{"formula": "rhombohedral Sb4Se3", "sg": "#166", "case": "point defect H_i×, 28-atom simulation cell", "xc": "HSE06+D3(BJ)", "calculated energy of the lowest unoccupied state relative to the highest occupied state [eV]": 0.000}
{"formula": "monoclinic Mg2Zn5O7", "sg": "#12", "case": "point defect Ag_Zn (site 1 of 3), 1/15 substitution", "xc": "HSEsol", "calculated energy of the lowest unoccupied state relative to the highest occupied state [eV]": 1.701, "total spin magnetic moment of the cell [μ_B]": 1, "maximum spin magnetic moment on a single atom [μ_B]": 0.490}
{"formula": "cubic LaCu4In", "sg": "#216", "xc": "r2SCAN meta-GGA", "calculated energy of the lowest unoccupied state relative to the highest occupied state [eV]": 0.127}
{"formula": "tetragonal CdFe2O4", "sg": "#141", "xc": "DFT (PBEsol)", "calculated energy of the lowest unoccupied state relative to the highest occupied state [eV]": 0.000}